* NbTa2C2Si (space group I4mm, #107), Mo_Nb defect, 1 out of 5: BLYP (remark: doubtful: it includes the strain energy of another functional's geometry) energy of substitution 0.8 eV
* Mg6As3P (space group R-3m): DFT-PBEsol cell volume per atom 23 Å³/atom
* HfSnSe2Te2 (space group Pm), sheet, 2 layers: PBE+D3(BJ) mean NN distance 2.746 Å, separation of the outermost nuclei along the surface normal 9.904 Å, mean interlayer d-spacing 6.481 Å
* Ni2RhPt2Ru (space group C2, #5): DFT-PBEsol mean Rh–neighbor distance (12 nearest neighbors) 2.646 Å, mean Pt–neighbor distance (12 nearest neighbors) 2.650 Å
* (010)-oriented Sn2Nb surface (space group Fddd, #70), slab thickness = 9.8 Å: DFT-PBEsol mean NN distance 2.797 Å, geometric slab thickness excluding atomic radii 8.342 Å, shortest interatomic distance d_min 2.668 Å
* 4H-SnS2, freestanding sheet, 1 monolayer: PBEsol+D3 CBM depth below vacuum 5.5 eV; vs lab value: SnS2 (P-3m1): electron affinity = 4.16 eV (single crystal, 300 K, slight surface contamination, possible band bending, XPS and IPES)
* SnGe2SeTe2 (space group P3m1, #156): DFT-PBE computed E_g 0.5 eV
* (110)-oriented tetragonal WSi2 surface, slab thickness = 11.3 Å: DFT-PBEsol D(E) averaged from about 0.2 eV below to about 0.2 eV above E_F 0.458 states/eV per atom
* ZnMgGe2O6 (space group C2/c, #15): DFT (LDA) (remark: doubtful) orientationally averaged effective hole mass (harmonic average) 2.286 m₀
* TaHfTe4 (space group P2/m, #10): optB88-vdW D(E) averaged from about 0.2 eV below to about 0.2 eV above E_F 0.500 states/eV per atom
* NbSSe (space group P63mc, #186): PBE+D3(BJ) cell volume per atom 19 Å³/atom
* Ba2BiPbO6 (space group C2/m): DFT (r2SCAN) E_f -2.0 eV atom⁻¹
* Cu2LaSi2 (space group I4/mmm, #139), Ge_Si defect, 1 out of 10: DFT-PBEsol unit cell dimension a 4.120 Å, cell parameter along the c axis 9.825 Å, average nearest-neighbor distance at the 5-coordinate dopant site 2.473 Å, volume change per atom 0.427 %
* B1 ZrN: DFT (LDA) D(E) averaged from about 0.2 eV below to about 0.2 eV above E_F 0.329 states/eV per atom, mean Fermi speed 10.29 10⁵ m/s
* rock-salt TiN (space group Fm-3m), (001) surface, 6.3 Å film: vdW-DF-C09 (remark: doubtful: it includes the strain energy of another functional's geometry) E_surf 1.8 J/m^2
* ZrHf5C3N3 (space group Cm, #8): DFT-PBE computed E_g 0.0 eV
* ordered Hf0.5Zr0.5N (space group P-6m2, #187), neutral V_Hf defect, -1.2% biaxial (0001) strain, 36-atom supercell, elemental reference states: DFT-PBEsol defect formation energy 4.3 eV
* C40 VSi2 (space group P6222), (0001) surface, 6.3 Å film: RPBE net magnetic moment μ 0.3 μB/atom
* PbSi2Ge3 (space group Cm, #8): DFT-PBEsol unit cell dimension a 7.105 Å, lattice constant b 12.23 Å, cell parameter along the c axis 4.054 Å, mass per unit volume 5.525 g/cm³, mean NN distance 2.444 Å, mean Pb–neighbor distance (4 nearest neighbors) 2.697 Å
* (010)-oriented InSc2N3 surface (space group Immm, #71), slab thickness = 4.6 Å: r²SCAN+SOC (remark: doubtful: it includes the strain energy of another functional's geometry) E_surf 1.1 J/m^2
* AlGa3As2P2 (space group P1, #1), Pb_Ga defect (site 3 of 3), 1 out of 12: r²SCAN+rVV10 (remark: doubtful: it includes the strain energy of another functional's geometry) energy of substitution 2.3 eV
* CuAu-ordered In0.5Ga0.5Sb (space group P-4m2, #115): PET-MAD-S 1.6+D3(BJ) (machine-learned potential) bulk modulus K 46 GPa
* GaTa4Se8 (space group F-43m), (001) surface, 10.3 Å film: r²SCAN+rVV10 D(E) averaged from about 0.2 eV below to about 0.2 eV above E_F 0.346 states/eV per atom
* Sn2HfTe2S3Se, freestanding sheet: DFT (r2SCAN) (remark: doubtful) work function 5.4 eV
* cubic GaAs, Al_Ga defect, 1 out of 16: PET-OMat-S (machine-learned potential) energy of substitution -0.3 eV
* K2TeO3 (space group P-3, #147): DFT-PBEsol orientationally averaged effective hole mass (harmonic average) 2.098 m₀
* K2TaNbO6 (space group Fm-3m): DFT (r2SCAN) E_f -2.9 eV atom⁻¹
* (110)-oriented cubic AlSb surface, slab thickness = 8.7 Å: PBE+D3(BJ) CBM depth below vacuum 4.0 eV; vs lab value: electron affinity = 3.65 eV (single crystal, (110) face, photoelectric threshold minus gap)
* Al4GaAs3Sb2 (space group R3m, #160): DFT (LDA) (remark: doubtful: it includes the strain energy of another functional's geometry) E_f -0.3 eV atom⁻¹
* (110)-oriented AgPAsI surface (space group Pmm2, #25), slab thickness = 5.5 Å: DFT (LDA) IP 5.1 eV
* Al4ScYN6 (space group Cm, #8): DFT (LDA) (remark: doubtful: it includes the strain energy of another functional's geometry) YSc5N6–YAl5N6 mixing energy (C2/m endmembers as reference) 66.16 meV/atom
* In4Te3 (space group R-3m, #166): DFT (r2SCAN) unit cell dimension a 4.361 Å, cell parameter along the c axis 39.12 Å